First-principles data

An O atom (neighbours Zn at 1.98 Å (which has 4 O), In at 2.10 Å (6 O), In at 2.15 Å (6 O), In at 2.28 Å (6 O)) in amorphous In-Ga-Zn oxide (In:Ga:Zn = 5:1:6) (defect-free, quenched sample 3, 1 eV broadening, energy scale calibrated to ZnO's measured peak) was studied in r²SCAN with half a core hole (remark: not checked against measurements; a learned potential made the glass), where its absolute height of the 1st of 4 peaks in the oxygen K-edge absorption spectrum equals 0.92 Mb, its maximum cross-section σ_max of O K-edge absorption peak 2 of 4 equals 0.92 Mb, its σ_peak (O K-edge XAS, peak 3 of 4) equals 1.00 Mb and its oxygen K-edge X-ray absorption cross section at peak 4 of 4 equals 0.38 Mb.
Within transition-state theory on optB88-vdW//r²SCAN+rVV10, the reaction Mo(CO)6 → Mo(CO)5* + CO* on bare cubic TaN(100), distorted (1.54 nm² cell, gas at 10 Pa) (remark: r2SCAN+rVV10 missed its lab check on sticking probabilities; a structure isn't fully relaxed; its electronic state is in doubt; the ideal slab's distortion is peculiar to this cell; the product can fall back, so it assumes a further step that takes 1 s; the saddle may be that of another motion) is found to have a log10 of the net turnover frequency in s⁻¹ at 150 °C, neglecting competing reactions of -3.6, a log10 of the net turnover frequency in s⁻¹ at 250 °C, neglecting competing reactions of -2.7, a log10 of the net turnover frequency in s⁻¹ at 350 °C, neglecting competing reactions of -2.1 and a log10 of the net turnover frequency in s⁻¹ at 450 °C, neglecting competing reactions of -1.7.
Within CCSD(T)//ωB97X-D3(BJ), the gas-phase proton-transfer reaction MoO2F2 + HI → MoO2FI + HF (remark: the same calculation in ωB97M-V missed its lab check on transition metals' reaction enthalpies) is found to have a ΔHr(T = 298 K) of -12.0 kJ/mol.
Within rev-vdW-DF2, the reaction H2* + Cl* → HCl* + H* on Si-terminated C54-TiSi2(111) (remark: not checked against measurements) is found to have a reaction energy at infinite separation of the adsorbed species of 0.58 eV.
Within HSE06 on r²SCAN geometries, an O atom (bonded to 2 In and 1 Zn; 3.26 Å from the defect) at an O vacancy holding two H (charge 0; as two H on metals; the missing O was bonded to 4 In; nearest metals In at 1.9 Å, In at 2.4 Å, In at 2.6 Å, In at 3.5 Å and In at 3.6 Å) in amorphous multicomponent oxide with In, Ga and Zn cations in a mole ratio of 2:1:1 (remark: such values missed their lab check; a learned potential made the glass; includes a lasting rearrangement of the glass) is found to have a ¹⁷O quadrupolar coupling constant C_Q of -3.94 MHz.
Sb on Ge's site at the extrinsic stacking fault on (111) in Ge [Fd-3m] (charge +1, relative to its site in the bulk) was studied in r²SCAN (VASP) (remark: not checked against measurements), where its site energy at 1.2 Å from the fault center (cubic stacking) equals -0.024 eV, its site energy at 2.0 Å from the fault center (hexagonal stacking) equals -0.054 eV, its site energy at 4.5 Å from the fault center (hexagonal stacking) equals -0.050 eV, its site energy at 5.3 Å from the fault center (cubic stacking) equals -0.023 eV and its site energy at 8.6 Å from the fault center (cubic stacking) equals -0.001 eV.
The reaction Mo(cht)(CO)3 → Mo(cht)(CO)2* + CO (Mo(cht)(CO)3 = tricarbonyl(cycloheptatriene)molybdenum) at a full inhibitor layer of acetylacetone (enol) (bound by Hacac + OH* → C5H7O2* + H2O; 3.6 per nm²) on amorphous Al2O3 with 7.2 OH per nm² (1.11 nm² cell) was studied in r²SCAN+rVV10 (remark: a surface atom is drawn up, over an unknown barrier; an unconfirmed saddle; one patch of a glass that a learned potential made; the slab has a lower form), where its TS bond length of the reacting Mo–O pair equals 2.60 Å and its TS bond length of the reacting Mo–C pair equals 2.74 Å.
Within LAK on r²SCAN geometries, an O atom (bonded to 1 In, 1 Ga and 1 Zn; 2.70 Å from the defect) at interstitial H (charge -1; as a hydroxyl; nearest metals Ga at 2.4 Å, In at 2.5 Å, Zn at 2.5 Å, In at 2.8 Å and In at 2.8 Å) in amorphous InGaZnO4 cooled from the melt at 270 K/ps (remark: such values missed their lab check; a learned potential made the glass; metals trap two of the electrons, and in HSE06 such forms are almost never as stable as charge +1; includes a lasting rearrangement of the glass) is found to have a ¹⁷O quadrupolar coupling constant C_Q of 3.97 MHz.
Within r²SCAN+rVV10, a C atom (in C4H15HfN4; bonded to 3 H and N; one of 4 alike) of the adsorbed product of the step N-Hf(NMe2)3* + N2H4 → N-Hf(NMe2)2(NHNH2)* + HNMe2 (earlier: Hf(NMe2)4 binds at N-H and loses NMe2 as HNMe2) on β-Si3N4(0001) with 6.0 NH2 and 6.0 NH per nm² (coverage 0.67 per nm²) (remark: the product may have lower forms) is found to have a C-H bond length (min) of 1.09 Å, a d_max(C–H) of 1.11 Å, an internuclear distance of the carbon-nitrogen bond of 1.45 Å and a vertical offset Δz from the highest non-H atom of the pre-adsorption surface of 2.9 Å.
the gas-phase dissociation Cu(acac)(PF3) → Cu(PF3) + acac (acac: acetylacetonato) was studied in PBE0-D3(BJ)//ωB97X-D3(BJ) (remark: not checked against measurements), where its D_0 equals 4.38 eV.
Within HSE06 on r²SCAN geometries, an In atom (neighbours O at 2.08, 2.11, 2.16, 2.21, 2.23 and 2.51 Å; nearest metal Zn at 3.00 Å; 3.27 Å from the defect) at interstitial H (charge 0; as H on metal; nearest metals Zn at 1.8 Å, Zn at 1.8 Å, In at 2.9 Å, In at 3.0 Å and Zn at 3.2 Å) in amorphous indium-zinc oxide (1:1 In:Zn) (remark: a learned potential made the glass; the structure isn't a minimum in HSE06; this form is never the stable one in HSE06) is found to have a s-projected atomic spin population (PAW sphere) of -0.002 electrons, a p contribution to the atom's net spin in its projector augmented-wave (PAW) sphere of -0.002 electrons and a d component of the site-projected spin magnetisation (PAW sphere) of 0.000 electrons.
Within transition-state theory on r²SCAN+rVV10, the reaction O-H* + Ti(NMe2)4 → O-Ti(NMe2)3* + HNMe2 (Ti(NMe2)4 = tetrakis(dimethylamido)titanium) at a full inhibitor layer of aniline (bound by aniline + OH* → C6H6N* + H2O; 2.7 per nm²), less one molecule per cell, on amorphous TiO2 with 4.1 OH per nm² (1.46 nm² cell, gas at 10 Pa) (remark: not checked against measurements; one patch of a glass that a learned potential made; with estimated vibrations) is found to have an Arrhenius activation energy of the reaction from the adsorbed state at 250 °C of 0.75 eV, a log10(ν / s⁻¹) of the reaction out of the adsorbed state at 250 °C of 13.1, a lg(k/s⁻¹) for the reaction starting from the adsorbed state, 250 °C of 5.9, a log10 of the rate constant of the reverse reaction in s⁻¹ at 250 °C of -0.9 and a log10 of the probability of reaction per gas-surface collision at 250 °C of -0.9.
Within HSE06 on r²SCAN geometries, a Zn atom (bonded to 5 O; 3.89 Å from the defect) at interstitial H (charge -1; as H on metal; nearest metals In at 1.9 Å, In at 2.0 Å, In at 2.7 Å, In at 2.9 Å and In at 3.4 Å) in amorphous indium-zinc oxide (5:1 In:Zn) (remark: such values missed their lab check; a learned potential made the glass; usually not the lowest form at this charge; includes a lasting rearrangement of the glass) is found to have a ⁶⁷Zn C_Q of -15.7 MHz.
Within PBEsol + non-self-consistent spin-orbit coupling on rescaled r²SCAN geometries, a free-standing 0.83 nm diameter [10-10] nanowire of WC [P-6m2] (26 atoms per repeat, as W13C13) (remark: run without spin, though it may be magnetic) is found to have a density of states at the Fermi level of 0.616 states/(eV atom).
An O atom (bonded to 1 Al at 1.84 Å and 2 Hf at 2.02 to 2.15 Å; bonded to the added Al; 4.1 Å into the monoclinic HfO2(010) from the electrode's outer plane) at Al on Hf's site (3.3 Å into the monoclinic HfO2(010) from the electrode's outer plane) in a stack of MIM structure with a monoclinic HfO2(010) dielectric, TiN(001) electrodes and 3.7 × 10¹⁴ cm⁻² of excess O was studied in PBEsol ΔSCF on r²SCAN geometries (remark: atoms' shifts narrowly missed their lab check; one small model of the interface; the oxide's binding energies are probably too high), where its BE(O 1s) from the Fermi level after calibration against a single measured line equals 530.58 eV.
Within optB88-vdW//rev-vdW-DF2, the surface dissociation step CH3CCHCCH3* + * → CH3CCHCCH2* + H* on Al/Ni-terminated NiAl(110) (remark: not checked against measurements) is found to have a reaction energy at infinite separation of the adsorbed species of -0.07 eV.
dissociative ionization of gas-phase MoCl4Br by electron impact to give MoCl3Br⁺ + Cl + 2e⁻ was studied in ωB97M-V//ωB97X-D3(BJ) (remark: not checked against measurements), where its Eth (thermochemical, 0 K) equals 10.56 eV.
Mo lattice sites left vacant at random in Al8Mo3 [No. 12] (defect-to-lattice-site ratio 6.1:100, corresponding to 22% of the molybdenum positions) was studied in PBEsol, where its root-mean-square displacement of atoms from their ideal lattice positions equals 0.13 Å and its largest principal strain against the perfect crystal at equal volume (in any cell, uncertain by up to 2 points) equals 3.0 %.
carbon at the (21-31) twin interface in hexagonal close-packed ruthenium (interstitial segregant, 3.21 atoms/nm² of boundary) was studied in PBEsol + Landauer transport (remark: the same calculation in r2SCAN missed its lab check on pure metals' clean boundaries; may not be converged), where its segregation-induced change in GB specific resistance equals -0.051 fΩ m², its area-normalized resistance equals 0.716 fΩ m², its average reflection probability R equals 51.9 % and its Landauer conductance divided by cross-sectional area equals 0.7250 ×10¹⁵ S/m².
Within r²SCAN+rVV10, perovskite-phase BaTiO3 with 2 lanthanum substituted for barium and 1 barium vacancy for every 8 formula units (lowest-energy configuration found, relaxed to zero stress, space group Cm) (remark: not checked against measurements) is found to have an effective coordination number of Ba of 11.9, a greatest distance of any Ba atom from its ideal site of 0.07 Å, an avg. bond distance for Ti of 1.959 Å, a shortest Ti–ligand distance of 1.851 Å, an effective coordination number of Ti of 5.6 and a greatest distance of any Ti atom from its ideal site of 0.16 Å.
Mo_Si in 4H-silicon carbide [No. 186] (4H, Si(k) site, q = +2) was studied in r²SCAN + T-matrix (remark: not checked against measurements; the defect's scattering is probably a little low; a weak resonance can come from the cell's size), where its resonance frequency for phonon scattering equals 4.8 THz.
Within ωB97M-V//ωB97X-D3(BJ), gas-phase PH3 elimination from Cu(PH3)⁺ leaving bare Cu⁺ (remark: not checked against measurements) is found to have a reaction energy for dissociation at 0 K of 2.39 eV.
Within a mean-field microkinetic model on r²SCAN+rVV10//rev-vdW-DF2 (worse than guessing on published processes), thermal ALD of CoSi2 on Si-terminated CoSi2(111) from CoCp(CO)2, then SiH3Cl (doses: 10 Pa for 2 s then 100 Pa for 10 s, with 5 s purges) (remark: this model missed its lab check; growth from the precursor alone may be false; the model has no sink for the precursor's carbon, so any that stays limits growth; some by-products' volatility is assumed; no growth of CoSi2, with solid C favoured; that may be false, as this functional puts deposition too far uphill) is found to have a net areal density of Co atoms added per cycle at 300 °C of 0.00 atoms/nm², a net areal density of Si atoms added per cycle at 300 °C of 0.00 atoms/nm², a net areal density of Co atoms added per cycle at 400 °C of 0.024 atoms/nm² and a net areal density of Si atoms added per cycle at 400 °C of 0.048 atoms/nm².
Within HSE06+rVV10 on r²SCAN+rVV10 geometries, lone lithium adatom on suspended monolayer graphene with a single C vacancy whose 3 bordering atoms are all nitrogen substitutionals (remark: not checked against measurements; leaving the opening costs more) is found to have an activation energy for penetration of the sheet from the site where it lands of 0.94 eV.